Simulation summary

According to HSE06 + transition-state theory with r2SCAN prefactors, H interstitial in 1:3:2 (In:Ga:Zn) amorphous In-Ga-Zn oxide (168-atom sample no. 1) (remark: a learned potential made the glass; the activation energy is too high, to judge by measurements) has a log10 of the defect diffusivity in cm²/s, charge +1, 100 °C of -19.1 and a log10 of the defect diffusivity in cm²/s, charge +1, 200 °C of -15.4. According to DD-PBE0 + transition-state theory with r2SCAN prefactors, H interstitial in 2:1:3 (In:Ga:Zn) amorphous In-Ga-Zn oxide (162-atom sample no. 7) (remark: a learned potential made the glass; the activation energy is too high, to judge by measurements) has a log10 D (cm²/s) at 100 °C, E_F at the CBM, with trapping in charge state -1 of -21.3, a log10 D (cm²/s) at 200 °C, E_F at the CBM, with trapping in charge state -1 of -17.1 and a log10 D (cm²/s) at 300 °C, E_F at the CBM, with trapping in charge state -1 of -14.3. At the HSE06 + transition-state theory with r2SCAN prefactors level, amorphous indium titanium oxide (In:Ti = 5:1 in atomic ratio) with interstitial hydrogen (155-atom sample no. 1) (remark: a learned potential made the glass; the activation energy is too high, to judge by measurements on In-Ga-Zn oxides; the highest saddle's energy is only estimated) shows a log10 of the defect diffusivity in cm²/s, charge +1, 100 °C of -18.9, a log10 of the defect diffusivity in cm²/s, charge +1, 200 °C of -15.1, a log10 of the defect diffusivity in cm²/s, charge +1, 300 °C of -12.6 and a log10 of the defect diffusivity in cm²/s, charge +1, 400 °C of -10.9. According to HISS + transition-state theory with r2SCAN prefactors, amorphous gallium zinc oxide (Ga:Zn = 5:1 in atomic ratio) with interstitial hydrogen (174-atom sample no. 2) (remark: a learned potential made the glass; the activation energy is too high, to judge by measurements) has a log10 of the defect diffusivity in cm²/s, charge +1, 100 °C of -14.3, a log10 of the defect diffusivity in cm²/s, charge +1, 200 °C of -11.7, a log10 of the defect diffusivity in cm²/s, charge +1, 300 °C of -10.0 and a log10 of the defect diffusivity in cm²/s, charge +1, 400 °C of -8.9. At the HISS + transition-state theory with r2SCAN prefactors level, an O vacancy in amorphous In-Ga oxide (In:Ga = 2:1) (180-atom sample no. 6) (remark: a learned potential made the glass; not checked against measurements; corrected for the glass's own relaxation) shows a log10 of the defect diffusivity in cm²/s, charge +2, 100 °C of -25.3 and a log10 of the defect diffusivity in cm²/s, charge +2, 200 °C of -20.1. According to r2SCAN + transition-state theory, interstitial hydrogen in amorphous InGaZnO4 quenched at 3 K/ps (168-atom sample no. 2) (remark: a learned potential made the glass; the activation energy is too high, to judge by measurements) has a log10 of the defect diffusivity in cm²/s, charge +1, 100 °C of -17.6. According to DD-PBE0 + transition-state theory with r2SCAN prefactors, H interstitial in 1:1:1 (In:Ga:Mg) amorphous In-Ga-Mg oxide (154-atom sample no. 2) (remark: a learned potential made the glass; the activation energy is too high, to judge by measurements on In-Ga-Zn oxides) has a log10 D (cm²/s) at 100 °C, E_F at the CBM, with trapping in charge state -1 of -23.0, a log10 D (cm²/s) at 200 °C, E_F at the CBM, with trapping in charge state -1 of -18.6, a log10 D (cm²/s) at 300 °C, E_F at the CBM, with trapping in charge state -1 of -15.7 and a log10 D (cm²/s) at 400 °C, E_F at the CBM, with trapping in charge state -1 of -13.6. According to HISS + transition-state theory with r2SCAN prefactors, O vacancy in amorphous In–Ga–Zn–O with a cation ratio In:Ga:Zn of 1:1:2 (162-atom sample no. 2) (remark: a learned potential made the glass; not checked against measurements) has a log10 of the defect diffusivity in cm²/s, charge +2, 100 °C of -19.9 and a log10 of the defect diffusivity in cm²/s, charge +2, 200 °C of -16.0.